First-principles data

Calculations on tetragonal Ru₅VZr₂B₂ (P4/mbm, #127) with r²SCAN yield a L* (CIELAB colour) of 80, an a* of 1, a color parameter b* of -1 and a CIELAB chroma of 2.
Calculations on triclinic Mn₈O₁₀Cl₃ (P1, #1) with HSE06 yield a max abs(m) in Mn atomic spheres of 4.53 μ_B and a max abs(m) in Cl atomic spheres of 0.13 μ_B.